First-principles data

Formula  Space group  Case  Theory  Remark  Result
near-surface outward diffusion of atomic S in the Si-terminated Mo₃Si(110) slab  -  1.5 S/nm², most stable site at 2.15–4.3 Å depth → most stable site at depth ≤ 2.15 Å  r2SCAN+rVV10 on rescaled rev-vdW-DF2 geometries  not checked against measurements; metastable, as a structure with a displaced host atom lies over 1 eV lower  overall barrier (without zero-point energy) 1.00 eV
unsupported (001) nanosheet comprising 8 cationic layers of orthorhombic Pca21-ZrO₂  -  polar axis c, each side gains 2 H₂O for every 27 Å² cell, face names follow the film's polarization when cut  r2SCAN on r2SCAN+rVV10 geometries  not checked against measurements; the film left that phase as it relaxed, and what it became depends on the search  excess energy per surface area (mean of both faces, relative to the crystal and free H2O at 0 K) -0.209 J/m²; energy relative to the bulk monoclinic (P21/c) phase and free H2O at 0 K 6.5 meV per cation
diamond-cubic germanium  Fd3̄m  In–C defect pair (InGe–CGe), at the measured lattice, charge -1, atom: C with 3 Ge at 2.05 to 2.06 Å and 1 In at 2.27 Å, part of the defect  r²SCAN  -  Bader charge of C (ground state) -1.23 e
β-Si3N4(0001) with 6.0 NH2 and 6.0 NH per nm²  -  reaction N-H* + GeMe4 → N-GeMe3* + CH4 (first ligand exchange), 1.50 nm² cell  r2SCAN+rVV10  -  H-C distance at the transition state (a bond that the reaction forms) 1.75 Å; Ge-N distance at the transition state (a bond that the reaction forms) 2.03 Å; N-H distance at the transition state (a bond that the reaction breaks) 1.10 Å; Ge-C distance at the transition state (a bond that the reaction breaks) 2.57 Å; lower bound on the transition state's imaginary frequency 342 cm-1